DFT results

Crystal & Space group & System & Functional & Remark & Result & experimental value \\
\hline
In$_3$Al$_2$GaP$_3$As$_3$ & Cm & - & revPBE & doubtful: it includes the strain energy of another functional's geometry & ΔE$_f$ -0.34 eV per atom & - \\
monoclinic HfO2 & P21/c & (001) surface, 5.3 Å film & DFT (PBE) & - & E$_{vac}$ − E$_{VBM}$ 7.04 eV & - \\
SiC (1 0 0) surface & C2/m & 19.9 Å film & non-SCC DFTB (tight binding) & - & E$_{surf}$ 0.88 J m-2 & SiC (hexagonal, P63mc): mean surface energy = 3 J/m² \\
RhCo & P-6m2 & (11-20) surface, 7.9 Å film & DFT (PBEsol) & - & E$_{vac}$ − E$_F$ 4.53 eV & - \\
In$_2$GaAl$_3$Sb$_6$ & Cm & - & DFT-LDA & doubtful: it includes the strain energy of another functional's geometry & ΔE$_f$ -0.11 eV per atom & - \\
YNbO$_4$ (1 0 0) surface & P2$_1$ & 10.2 Å film & rSCAN & - & E$_{vac}$ − E$_{VBM}$ 7.15 eV & - \\
Pb$_2$HfZrS$_6$ & Pmc2$_1$ & - & PET-OMAD-S+D3(BJ) (machine-learned potential) & - & K$_0$ 41 GPa & - \\
In2Ga3Al2As7 & P1 & Zn substituting for Ga (site 3 of 3), 1 in 6 & DFT (PBEsol) & - & calculated largest energy gap near the Fermi level 0.433 eV; calculated occupied-unoccupied gap 0.000 eV & - \\
Ti4CdAlC2 & P-6m2 & neutral Al vacancy, 32-atom cell, from the pure elements & DFT (PBE) & - & E$_f$ 2.82 eV & - \\
PtCuSn$_2$ & P-6m2 & neutral vacancy on the Cu sublattice, 32-atom cell, from the pure elements & SevenNet-0 (machine-learned potential) & - & E$_f$ 0.36 eV & - \\
In$_2$AlSb$_2$As & P3m1 & substitutional Cd impurity at the In site (next to 3 As and 1 Sb), 25% Cd & DFT (PBEsol) & doubtful & net spin magnetic moment per cell 0.001 μB; largest single-site spin moment (m$_{max}$) 0.000 μB & - \\
Ga$_2$AlPAs$_2$ & Imm2 & - & PET-OMAD-S (machine-learned potential) & - & volume per atom 21.9 Å^3/atom & - \\
MgAg$_3$ & - & (111)-oriented film, about 9 Å thick, with Li for the outermost Ag & RPBE & - & E$_{vac}$ − E$_F$ 3.35 eV & - \\
Cd$_3$HgSe$_4$ & P-43m & neutral vacancy on the Cd sublattice, 32-atom cell, from the pure elements & PET-OMAD-S (machine-learned potential) & - & E$_f$ 3.02 eV & - \\
BiSbTe$_3$ & R3m & two-dimensional crystal, 2 layers & optB86b-vdW & - & calculated E$_g$ 0.45 eV & - \\
Mg$_3$F$_2$Br$_4$ & I4/mmm & - & DFT-LDA & - & calculated largest energy gap near the Fermi level 3.066 eV; calculated occupied-unoccupied gap 3.066 eV & - \\